First-principles data

1. NaTlMgCl6 (P-31c): r2SCAN+rVV10 shifted to the HSE06 gap direct absorption edge (α = 1 μm⁻¹) 3.77 eV, calculated absorption threshold measured from the band-gap energy 0.04 eV, direct absorption edge (α = 10 μm⁻¹) 3.94 eV, α_direct at λ = 589 nm 0.00 per μm, maximum theoretical PV efficiency for a 0.5-micrometer-thick absorber (direct absorption only) 0.3 %
2. Co₂O₃ (R3̄, no. 148): r2SCAN+U shifted to the HSE06 gap direct absorption edge (α = 1 μm⁻¹) 3.33 eV, calculated absorption threshold measured from the band-gap energy 0.25 eV, direct absorption edge (α = 10 μm⁻¹) 3.46 eV, α_direct at λ = 589 nm 0.00 per μm, maximum theoretical PV efficiency for a 0.5-micrometer-thick absorber (direct absorption only) 1.9 %
3. Li2AgSbBr6 (R3): r2SCAN+rVV10 shifted to the HSE06 gap direct absorption edge (α = 1 μm⁻¹) 3.52 eV, calculated absorption threshold measured from the band-gap energy 0.32 eV, direct absorption edge (α = 10 μm⁻¹) 3.54 eV, α_direct at λ = 589 nm 0.00 per μm, maximum theoretical PV efficiency for a 0.5-micrometer-thick absorber (direct absorption only) 1.1 %
4. SrNi₂(AsO₄)₂·2H₂O (C2/m, no. 12): r2SCAN+U shifted to the HSE06 gap direct absorption edge (α = 1 μm⁻¹) 5.64 eV, calculated absorption threshold measured from the band-gap energy 0.64 eV, direct absorption edge (α = 10 μm⁻¹) 6.28 eV, α_direct at λ = 589 nm 0.00 per μm, maximum theoretical PV efficiency for a 0.5-micrometer-thick absorber (direct absorption only) 0.0 %
5. In(SeO3)(OH) (P-1): r2SCAN shifted to the HSE06 gap direct absorption edge (α = 1 μm⁻¹) 5.20 eV, calculated absorption threshold measured from the band-gap energy 0.03 eV, direct absorption edge (α = 10 μm⁻¹) 5.55 eV, α_direct at λ = 589 nm 0.00 per μm, maximum theoretical PV efficiency for a 0.5-micrometer-thick absorber (direct absorption only) 0.0 %
6. SmMo₂SbO₉ (C2/c, no. 15): r2SCAN shifted to the HSE06 gap (remark: 4f levels left out) direct absorption edge (α = 1 μm⁻¹) 4.37 eV, calculated absorption threshold measured from the band-gap energy 0.11 eV, direct absorption edge (α = 10 μm⁻¹) 4.59 eV, α_direct at λ = 589 nm 0.00 per μm, maximum theoretical PV efficiency for a 0.5-micrometer-thick absorber (direct absorption only) 0.0 %
7. CsTmBeSe₃ (P2₁/m, no. 11): r2SCAN+rVV10 shifted to the HSE06 gap (remark: 4f levels left out) direct absorption edge (α = 1 μm⁻¹) 3.23 eV, calculated absorption threshold measured from the band-gap energy 0.34 eV, direct absorption edge (α = 10 μm⁻¹) 4.07 eV, α_direct at λ = 589 nm 0.00 per μm, maximum theoretical PV efficiency for a 0.5-micrometer-thick absorber (direct absorption only) 2.4 %
8. Rb₂Cu(SO₄)₂·6H₂O (P2₁/c, no. 14): r2SCAN shifted to the HSE06 gap direct absorption edge (α = 1 μm⁻¹) 5.81 eV, calculated absorption threshold measured from the band-gap energy 1.27 eV, direct absorption edge (α = 10 μm⁻¹) 9.85 eV, α_direct at λ = 589 nm 0.00 per μm, maximum theoretical PV efficiency for a 0.5-micrometer-thick absorber (direct absorption only) 0.0 %